| Crystal | Symmetry | Functional | Result |
|---|---|---|---|
| Ba4Ca2NdAgHf8O24 | Pm | r2SCAN | shear modulus 89 GPa; Young's modulus 226 GPa |
| BiRhTe | P213 | r2SCAN+rVV10 | shear modulus 61 GPa; Young's modulus 155 GPa |
| MgTi4N4 | I4/mmm | PBEsol | shear modulus 140 GPa; Young's modulus 343 GPa |
| Ca2VO4 | P21/c | r2SCAN+U | shear modulus 35 GPa; Young's modulus 93 GPa |
| Hf3CO4 | Cmcm | r2SCAN | shear modulus 76 GPa; Young's modulus 202 GPa |
| Zr2TiO3 | P-62m | r2SCAN+U | shear modulus 123 GPa; Young's modulus 303 GPa |
| Ca(OF2)2(PF6)2 | P-1 | r2SCAN+rVV10 | shear modulus 5 GPa; Young's modulus 13 GPa |
| Ce3Be3Al2O12 | Ia-3d | r2SCAN | shear modulus 109 GPa; Young's modulus 276 GPa |
| AuAlSnTe4 | I-4 | r2SCAN | shear modulus 17 GPa; Young's modulus 42 GPa |
| ZnCo3S4 | P3m1 | r2SCAN | shear modulus 33 GPa; Young's modulus 86 GPa |
| GeTeO5 | C2/c | r2SCAN | shear modulus 48 GPa; Young's modulus 122 GPa |
| Cu3Si (tricopper silicide) | Pmmn | r2SCAN | shear modulus 66 GPa |
| Mg3Al4C4S | R-3m | r2SCAN | shear modulus 87 GPa; Young's modulus 213 GPa |
| YGa3(BO3)3(OH)3 | R3 | r2SCAN | shear modulus 50 GPa; Young's modulus 136 GPa |
| NiIrSi | F-43m | r2SCAN | shear modulus 88 GPa; Young's modulus 234 GPa |
| Sc7ZrO4 | R3m | PBEsol | shear modulus 48 GPa; Young's modulus 127 GPa |